DFT results

1. CO2 [P21]: optB86b-vdW calculated density 2.20 g/cm3, E_hull (compound itself excluded from the hull) 245 meV/atom [measured: CO2 (dry ice, Pa-3): density = 1.563 g/cm³]
2. Mn4GaAlC2 [P-6m2]: r2SCAN modulus of rigidity (G) 105 GPa, Young modulus 260 GPa
3. triclinic Ga2HfO5 [P-1]: r2SCAN calculated density 6.95 g/cm3, E_hull (compound itself excluded from the hull) 104 meV/atom, cohesive energy E_c 5.91 eV/atom
4. NaNbN2 [R-3m]: HSE06 calculated E_g (direct) 2.22 eV